| Crystal | System | Theory | Remark | Result |
|---|---|---|---|---|
| amorphous phase of In-Ga-Zn-O with 2:3:1 cation stoichiometry | Zn atom (bonded to 4 O; 3.79 Å from the defect) at an O vacancy holding two H (charge +2; as one H on metal and a hydroxyl; the missing O was bonded to 1 In and 2 Ga; nearest metals Ga at 1.9 Å, In at 2.1 Å, Ga at 2.5 Å, In at 3.1 Å and Ga at 3.5 Å) | r²SCAN | such values missed their lab check; a learned potential made the glass | quadrupole coupling C_Q of ⁶⁷Zn 26.3 MHz; field-gradient asymmetry η 0.38 |
| amorphous In-Ga-Zn oxide (In:Ga:Zn = 3:1:2) | Zn atom (bonded to 5 O; to 6 O without the defect; 3.79 Å from the defect) at an O vacancy holding one H (charge -1; as H on metal; the missing O was bonded to 3 In; nearest metals In at 1.9 Å, In at 2.2 Å, In at 2.2 Å, Zn at 3.5 Å and Zn at 3.5 Å) | r²SCAN | such values missed their lab check; a learned potential made the glass; it may ionize in a larger cell; metals trap two of the electrons, and in HSE06 such forms are almost never as stable as charge +1; includes a lasting rearrangement of the glass | quadrupole coupling C_Q of ⁶⁷Zn 21.3 MHz; field-gradient asymmetry η 0.49 |
| amorphous In-Zn mixed oxide with a molar In-to-Zn ratio of 1:5 | Zn atom (bonded to 3 O; to 4 O without the defect; 3.11 Å from the defect) at an O vacancy holding one H (charge +1; as H on metal; the missing O was bonded to 1 In and 3 Zn; nearest metals In at 2.0 Å, Zn at 2.1 Å, Zn at 2.3 Å, Zn at 3.1 Å and Zn at 3.2 Å) | LAK on r²SCAN geometries | such values missed their lab check; a learned potential made the glass | quadrupole coupling C_Q of ⁶⁷Zn 55.6 MHz |
| amorphous phase of In-Ga-Zn-O with 1:4:1 cation stoichiometry | Zn atom (bonded to 4 O; 3.10 Å from the defect) at an O vacancy holding one H (charge +1; as H on metal; the missing O was bonded to 1 In, 1 Ga and 1 Zn; nearest metals Ga at 2.1 Å, Zn at 2.1 Å, In at 2.7 Å, Ga at 2.7 Å and Zn at 3.1 Å) | r²SCAN | such values missed their lab check; a learned potential made the glass | quadrupole coupling C_Q of ⁶⁷Zn -11.0 MHz; field-gradient asymmetry η 0.81 |
| amorphous phase of In-Ga-Zn-O with 3:1:1 cation stoichiometry | Zn atom (bonded to 4 O; 3.99 Å from the defect) at an O vacancy (charge +2; the missing O was bonded to 1 In and 2 Ga; nearest metals Ga at 2.1 Å, Ga at 2.2 Å, In at 2.8 Å, In at 3.4 Å and In at 3.5 Å) | r²SCAN | such values missed their lab check; a learned potential made the glass | quadrupole coupling C_Q of ⁶⁷Zn -11.1 MHz; field-gradient asymmetry η 0.64 |
| amorphous Ga-Zn mixed oxide with a molar Ga-to-Zn ratio of 1:1 | Zn atom (with a share of the trapped electrons; neighbours O at 1.95, 2.08 and 2.13 Å; nearest metal Ga at 2.40 Å; 1.39 Å from the defect) at an O vacancy (charge 0; the missing O was bonded to 2 Ga and 1 Zn; nearest metals Zn at 1.4 Å, Ga at 1.7 Å, Ga at 3.0 Å, Ga at 3.1 Å and Ga at 3.4 Å) | r²SCAN | such values missed their lab check; a learned potential made the glass; the sign means little, as η is near 1 | quadrupole coupling C_Q of ⁶⁷Zn 20.2 MHz; field-gradient asymmetry η 0.96 |
| amorphous In-Zn mixed oxide with a molar In-to-Zn ratio of 1:3 | Zn atom (bonded to 4 O; 3.41 Å from the defect) at interstitial H (charge +1; as a hydroxyl; nearest metals Zn at 2.3 Å, Zn at 2.4 Å, Zn at 2.5 Å, Zn at 2.8 Å and In at 3.3 Å) | r²SCAN | such values missed their lab check; a learned potential made the glass; includes a lasting rearrangement of the glass | quadrupole coupling C_Q of ⁶⁷Zn 20.1 MHz; field-gradient asymmetry η 0.74 |
| amorphous phase of In-Ga-Zn-O with 1:1:4 cation stoichiometry | Zn atom (bonded to 4 O; 3.08 Å from the defect) at interstitial H (charge -1; as H on metal; nearest metals Zn at 1.6 Å, Zn at 1.7 Å, In at 2.9 Å, In at 2.9 Å and Zn at 3.0 Å) | HSE06 on r²SCAN geometries | such values missed their lab check; a learned potential made the glass; usually not the lowest form at this charge | quadrupole coupling C_Q of ⁶⁷Zn -11.0 MHz |
| amorphous In-Zn mixed oxide with a molar In-to-Zn ratio of 2:1 | Zn atom (bonded to 5 O; to 4 O without the defect; 2.84 Å from the defect) at interstitial H (charge -1; as a hydroxyl; nearest metals Zn at 2.4 Å, In at 2.5 Å, Zn at 2.8 Å, Zn at 2.8 Å and Zn at 2.9 Å) | HSE06 on r²SCAN geometries | such values missed their lab check; a learned potential made the glass; it may ionize in a larger cell; metals trap two of the electrons, and in HSE06 such forms are almost never as stable as charge +1; includes a lasting rearrangement of the glass | quadrupole coupling C_Q of ⁶⁷Zn -9.8 MHz |
| amorphous In-Ga-Zn oxide (In:Ga:Zn = 2:1:3) | Zn atom (bonded to 4 O; to 5 O without the defect; 3.58 Å from the defect) at interstitial H (charge +1; as a hydroxyl; nearest metals Zn at 2.4 Å, Ga at 2.4 Å, In at 2.4 Å, Zn at 2.6 Å and In at 2.7 Å) | r²SCAN | such values missed their lab check; a learned potential made the glass; includes a lasting rearrangement of the glass | quadrupole coupling C_Q of ⁶⁷Zn 25.5 MHz; field-gradient asymmetry η 0.53 |
| amorphous phase of In-Ga-Zn-O with 5:1:6 cation stoichiometry | Zn atom (bonded to 4 O at 1.93 to 1.99 Å), defect-free quenched configuration #6 | LAK on r²SCAN geometries | such values missed their lab check; a learned potential made the glass | quadrupole coupling C_Q of ⁶⁷Zn 26.8 MHz |
| amorphous In-Zn mixed oxide with a molar In-to-Zn ratio of 1:2 | Zn atom (bonded to 4 O at 1.94 to 2.01 Å) (the lower in coupling of 2 such), defect-free quenched configuration #7 | LAK on r²SCAN geometries | such values missed their lab check; a learned potential made the glass | quadrupole coupling C_Q of ⁶⁷Zn -15.8 MHz |
| amorphous Ga-Zn mixed oxide with a molar Ga-to-Zn ratio of 5:1 | Zn atom (bonded to 4 O; 3.62 Å from the defect) at an O vacancy holding one H (charge +1; as H on metal; the missing O was bonded to 3 Ga and 1 Zn; nearest metals Ga at 1.7 Å, Ga at 2.1 Å, Ga at 2.3 Å, Zn at 2.8 Å and Ga at 3.5 Å) | LAK on r²SCAN geometries | such values missed their lab check; a learned potential made the glass | quadrupole coupling C_Q of ⁶⁷Zn -15.3 MHz |
| amorphous InGaZnO<sub>4</sub> quenched at 3 K/ps | Zn atom (bonded to 4 O; 3.89 Å from the defect) at an O vacancy holding one H (charge +1; as H on metal; the missing O was bonded to 2 In and 2 Zn; nearest metals Zn at 1.9 Å, In at 2.0 Å, Zn at 2.3 Å, In at 2.4 Å and Ga at 3.4 Å) | r²SCAN | such values missed their lab check; a learned potential made the glass | quadrupole coupling C_Q of ⁶⁷Zn -23.9 MHz; field-gradient asymmetry η 0.47 |
| amorphous In-Zn mixed oxide with a molar In-to-Zn ratio of 1:1 | Zn atom (bonded to 4 O; 3.69 Å from the defect) at an O vacancy (charge +2; the missing O was bonded to 1 In and 2 Zn; nearest metals Zn at 2.1 Å, Zn at 2.1 Å, In at 2.5 Å, In at 3.4 Å and Zn at 3.5 Å) | HSE06 on r²SCAN geometries | such values missed their lab check; a learned potential made the glass | quadrupole coupling C_Q of ⁶⁷Zn 24.7 MHz |
| amorphous phase of In-Ga-Zn-O with 2:1:1 cation stoichiometry | Zn atom (bonded to 4 O; 3.38 Å from the defect) at interstitial H (charge -1; as a hydroxyl; nearest metals Zn at 2.6 Å, In at 2.7 Å, In at 3.0 Å, In at 3.1 Å and In at 3.1 Å) | r²SCAN | such values missed their lab check; a learned potential made the glass; metals trap two of the electrons, and in HSE06 such forms are almost never as stable as charge +1; includes a lasting rearrangement of the glass | quadrupole coupling C_Q of ⁶⁷Zn -15.1 MHz; field-gradient asymmetry η 0.80 |